When an In atom (bonded to 5 O at 2.07 to 2.45 Å) in In-Zn-O in the amorphous phase (In:Zn at. ratio 5:1) (melt-quench model no. 3, without defects) is calculated with LAK on r²SCAN geometries (remark: such values missed their lab check, which had only other elements; a learned potential made the glass), the C_Q(¹¹⁵In) is -218 MHz. We ran LAK on r²SCAN geometries on an In atom (bonded to 6 O; 2.22 Å from the defect) at an O vacancy (charge +2; the missing O was bonded to 4 In; nearest metals In at 2.2 Å, In at 2.3 Å, In at 2.3 Å, In at 2.5 Å and In at 3.6 Å) in In-Ga-O in the amorphous phase (In:Ga at. ratio 2:1) (remark: such values missed their lab check, which had only other elements; a learned potential made the glass) and found that its C_Q(¹¹⁵In) is 211 MHz.